Computed values

Crystal & Case & Functional & Remark & Result \\
\hline
a regular O atom (as a self-trapping site) near the interface of amorphous HfO2 on amorphous In3GaZn2O8 & 1.3 Å into the amorphous In3GaZn2O8 from interface 1, at a site bonded to 1 Hf + 2 In & HSE06 hybrid DFT & one site in one model; this method missed its lab check & isotropic hyperfine coupling constant A$_{iso}$ of the 17O nucleus with the most spin density, charge state +1 -63.7 MHz \\
In on Hf's site near the interface of amorphous HfO2 on amorphous InGa3Zn2O8 & 5.7 Å into the amorphous HfO2 from interface 1, at a site bonded to 7 O & HSE06 hybrid DFT & one site in one model; this method missed its lab check & isotropic hyperfine coupling constant A$_{iso}$ of the 17O nucleus with the most spin density, charge state 0 -62.0 MHz \\